Compound; Case; Functional; Remark; Nuclear quadrupole coupling constant C_Q of ¹⁷O [MHz]; Electric field gradient asymmetry parameter
a-InGaZnO4; "O atom (bonded to 3 In and 1 Zn; 3.56 Å from the defect) (the higher in coupling of 2 such) at interstitial H (charge -1; as H on metal; nearest metals In at 1.7 Å, Ga at 1.9 Å, Ga at 2.9 Å, In at 3.4 Å and In at 3.5 Å)"; r2SCAN; "such values missed their lab check; a learned potential made the glass; usually not the lowest form at this charge"; 3.08; 0.60